{"formula": "Sc6MoAs2", "sg": "P-62m, #189", "case": "scandium-site tantalum (TaSc) (12-fold site), 1 in 18", "xc": "PBEsol", "average DOS within approximately ±0.4 eV of the Fermi level [states/eV per atom]": 0.794}
{"formula": "MoRu3", "sg": "Cmcm", "xc": "PBEsol", "average DOS within approximately ±0.4 eV of the Fermi level [states/eV per atom]": 0.961}
{"formula": "Ta4Cr3C7", "sg": "R3, #146", "case": "tantalum-site hafnium (HfTa) (site 1 of 2), 1 in 8", "xc": "r²SCAN+rVV10", "average DOS within approximately ±0.4 eV of the Fermi level [states/eV per atom]": 0.276, "spin polarisation near the Fermi level [%]": 24.83, "net spin magnetisation per cell [μB]": 14.85, "largest local spin magnetic moment μ_spin [μB]": 2.377}
{"formula": "güggenite (MgCu2O3)", "case": "copper-site silver (AgCu), 1 in 16", "xc": "r²SCAN", "average DOS within approximately ±0.4 eV of the Fermi level [states/eV per atom]": 0.333}
{"formula": "Mg4PdZn2", "sg": "R-3m", "case": "Mn substituting for Mg (7-fold site), 1 in 16", "xc": "HSE06", "average DOS within approximately ±0.4 eV of the Fermi level [states/eV per atom]": 0.291, "spin polarisation near the Fermi level [%]": -3.36, "net spin magnetisation per cell [μB]": 4.552, "largest local spin magnetic moment μ_spin [μB]": 4.505}
{"formula": "CoNi3Cu4", "sg": "P4mm, #99", "case": "copper-site magnesium (MgCu) (site 2 of 3), 1 in 16", "xc": "r²SCAN", "average DOS within approximately ±0.4 eV of the Fermi level [states/eV per atom]": 0.640, "spin polarisation near the Fermi level [%]": -52.12, "net spin magnetisation per cell [μB]": 14.36, "largest local spin magnetic moment μ_spin [μB]": 1.993}
{"formula": "Sr3Pt7Zn2", "sg": "C2/m", "case": "Ga substituting for Zn, 1 in 6", "xc": "PBEsol", "average DOS within approximately ±0.4 eV of the Fermi level [states/eV per atom]": 0.463}
{"formula": "L12 CoPt3", "case": "cobalt-site nickel (NiCo), 1 in 8", "xc": "r²SCAN", "average DOS within approximately ±0.4 eV of the Fermi level [states/eV per atom]": 0.842, "spin polarisation near the Fermi level [%]": -22.33, "largest local spin magnetic moment μ_spin [μB]": 2.276}
{"formula": "ScPtAl", "sg": "Pnma, #62", "xc": "HSE12s+SOC", "average DOS within approximately ±0.4 eV of the Fermi level [states/eV per atom]": 0.391}
{"formula": "ordered TiMoS0.5Se3.5", "sg": "P3m1, #156", "case": "neutral titanium monovacancy (VTi) (site 2 of 2), 36-atom cell", "xc": "GFN1-xTB (tight binding)", "remark": "doubtful: the cells may differ in a second way, such as a distortion that only some of them made, so their differences needn't come from the stated change", "average DOS within approximately ±0.4 eV of the Fermi level [states/eV per atom]": 0.600}
{"formula": "Ba4Au3Zn", "sg": "Pmm2", "xc": "HSE12s", "average DOS within approximately ±0.4 eV of the Fermi level [states/eV per atom]": 0.664}
{"formula": "PtInF6", "sg": "P-1, #2", "case": "neutral fluorine monovacancy (VF) (site 1 of 3), 32-atom cell", "xc": "r²SCAN", "remark": "doubtful: the average over energy may be far from the value at the Fermi level itself, and can even change the other way", "average DOS within approximately ±0.4 eV of the Fermi level [states/eV per atom]": 0.234}